First-principles data

## hcp Y(112̄0), 9.0 Å thick
DFT (PBE) results
electronic DOS in a window of about ±0.2 eV centered on the Fermi energy: 1.962 states/eV per atom

## C1 Ta1 V1(112̄0) (P3m1), 6.1 Å thick
DFT (r2SCAN) results
electronic DOS in a window of about ±0.2 eV centered on the Fermi energy: 0.900 states/eV per atom

## Hf1 N2 W1(101̄0) (P3̄m1), 5.0 Å thick
DFT (PBE) results
electronic DOS in a window of about ±0.2 eV centered on the Fermi energy: 0.476 states/eV per atom

## Nb1 O4 Ti1(100) (Cmmm), 13.2 Å thick
DFT (r2SCAN) results
electronic DOS in a window of about ±0.2 eV centered on the Fermi energy: 0.448 states/eV per atom

## L12 Ni₃Pd
DFT (PBE) results
electronic DOS in a window of about ±0.2 eV centered on the Fermi energy: 1.690 states/eV per atom
average electron speed at the Fermi level: 2.566 10⁵ m/s
spin polarisation in the vicinity of the Fermi level: -79.54 %
largest atomic spin magnetic moment: 0.774 Bohr magnetons
modulus of rigidity (Hill average): 82.05 GPa
E_Hill: 214.3 GPa

## CrB-type CaSi (Cmcm)
DFT (r2SCAN) results
electronic DOS in a window of about ±0.2 eV centered on the Fermi energy: 0.381 states/eV per atom
average electron speed at the Fermi level: 3.947 10⁵ m/s

## N5 Nb4(001) (I4/m), 8.6 Å thick
DFT (PBE) results
electronic DOS in a window of about ±0.2 eV centered on the Fermi energy: 0.386 states/eV per atom

## CdI2-type FeBr2 (P-3m1), sheet, 5 layers
DFT (LDA) results
electronic DOS in a window of about ±0.2 eV centered on the Fermi energy: 0.872 states/eV per atom
spin polarisation in the vicinity of the Fermi level: -99.98 %
largest atomic spin magnetic moment: 3.411 Bohr magnetons

## marcasite FeTe2 (Pnnm), (001) surface, 3.9 Å film
DFT (r2SCAN) results
remark: doubtful
electronic DOS in a window of about ±0.2 eV centered on the Fermi energy: 0.790 states/eV per atom

## S6 Sn1 Ta1 V1 (P312), 2D form, 1-layer-thick film
DFT (r2SCAN) results
electronic DOS in a window of about ±0.2 eV centered on the Fermi energy: 0.434 states/eV per atom
spin polarisation in the vicinity of the Fermi level: 74.35 %
largest atomic spin magnetic moment: 1.668 Bohr magnetons

## rock-salt CrN (Fm-3m), (110) surface, 4.3 Å film
DFT (PBEsol) results
remark: not the ground state
electronic DOS in a window of about ±0.2 eV centered on the Fermi energy: 0.850 states/eV per atom
spin polarisation in the vicinity of the Fermi level: 49.17 %
largest atomic spin magnetic moment: 2.205 Bohr magnetons

## Al2 Pd3 (I4/mmm)
DFT (PBE) results
electronic DOS in a window of about ±0.2 eV centered on the Fermi energy: 0.333 states/eV per atom

## AgCuZn3 (P3m1), (11-20) surface, 8.5 Å film
DFT (LDA) results
remark: doubtful
electronic DOS in a window of about ±0.2 eV centered on the Fermi energy: 0.347 states/eV per atom

## fcc Pd(111), 9.0 Å thick
DFT (PBEsol) results
electronic DOS in a window of about ±0.2 eV centered on the Fermi energy: 2.215 states/eV per atom

## C1 N1 Nb2(100) (C2/m), 13.4 Å thick
DFT (PBE) results
electronic DOS in a window of about ±0.2 eV centered on the Fermi energy: 0.381 states/eV per atom

## As1 Mn1 O3(112̄0) (R3m), 5.5 Å thick
DFT (PBEsol) results
electronic DOS in a window of about ±0.2 eV centered on the Fermi energy: 0.085 states/eV per atom
spin polarisation in the vicinity of the Fermi level: 100 %
largest atomic spin magnetic moment: 3.548 Bohr magnetons

## NiSi, (001) film, about 8 Å thick, with Al for the outermost Si
WC results
remark: doubtful
electronic DOS in a window of about ±0.2 eV centered on the Fermi energy: 0.376 states/eV per atom

## N2 Nb1 Ta1(010) (Pmc2₁), 5.7 Å thick
DFT (PBE) results
electronic DOS in a window of about ±0.2 eV centered on the Fermi energy: 0.417 states/eV per atom

## Hf1 Se2 Sn1 Te2 (Pm), 2D form, 1-layer-thick film
DFT (LDA) results
electronic DOS in a window of about ±0.2 eV centered on the Fermi energy: 0.254 states/eV per atom

## Hf1 N3 Nb1 Zr1(010) (Imm2), 8.9 Å thick
DFT (PBEsol) results
remark: doubtful
electronic DOS in a window of about ±0.2 eV centered on the Fermi energy: 0.425 states/eV per atom

## Mo3 V1 (Cmmm)
DFT (PBEsol) results
electronic DOS in a window of about ±0.2 eV centered on the Fermi energy: 0.548 states/eV per atom
average electron speed at the Fermi level: 6.078 10⁵ m/s
modulus of rigidity (Hill average): 109.6 GPa
E_Hill: 288.3 GPa
Poisson's ratio (Hill): 0.315
polycrystalline P-wave velocity: 6.526 km s⁻¹

## 3C-Ag(001), 8.0 Å thick
DFT (PBE) results
electronic DOS in a window of about ±0.2 eV centered on the Fermi energy: 0.262 states/eV per atom

## β-tin Si (I41/amd), (110) surface, 10.2 Å film
DFT (LDA) results
remark: doubtful: the k-mesh, or the interpolation on it, may be too coarse
electronic DOS in a window of about ±0.2 eV centered on the Fermi energy: 0.410 states/eV per atom

## Co2 Fe2 Ni1 Pt1(010) (Amm2), 7.3 Å thick
DFT (r2SCAN) results
electronic DOS in a window of about ±0.2 eV centered on the Fermi energy: 0.718 states/eV per atom
spin polarisation in the vicinity of the Fermi level: -57.90 %
largest atomic spin magnetic moment: 3.166 Bohr magnetons

## IrCu3Al5 (Imm2), (010) surface, 19.5 Å film
DFT (PBE) results
remark: doubtful: the k-mesh, or the interpolation on it, may be too coarse
electronic DOS in a window of about ±0.2 eV centered on the Fermi energy: 0.368 states/eV per atom

## Ti3MoN2 (Imm2), (100) surface, 8.2 Å film
DFT (PBE) results
electronic DOS in a window of about ±0.2 eV centered on the Fermi energy: 0.739 states/eV per atom

## Ga1 S8 W4(001) (F4̄3m), 9.8 Å thick
DFT (PBE) results
electronic DOS in a window of about ±0.2 eV centered on the Fermi energy: 0.359 states/eV per atom

## Mo1 S4 Sn1 (Cm)
PBE+D3(BJ) results
electronic DOS in a window of about ±0.2 eV centered on the Fermi energy: 0.333 states/eV per atom

## Ca1 Ga2(101̄0) (P6₃/mmc), 3.8 Å thick
DFT (PBEsol) results
electronic DOS in a window of about ±0.2 eV centered on the Fermi energy: 0.748 states/eV per atom

## GeSi5C2 (R3m), (11-20) surface, 6.5 Å film
PBE+D3(BJ) results
electronic DOS in a window of about ±0.2 eV centered on the Fermi energy: 0.200 states/eV per atom

## Al3 Nb1 Ti2(101̄0) (P3̄m1), 11.7 Å thick
DFT (PBEsol) results
electronic DOS in a window of about ±0.2 eV centered on the Fermi energy: 0.843 states/eV per atom

## Na2Au (I4/mcm), (101) surface, 6.5 Å film
DFT (PBEsol) results
electronic DOS in a window of about ±0.2 eV centered on the Fermi energy: 0.317 states/eV per atom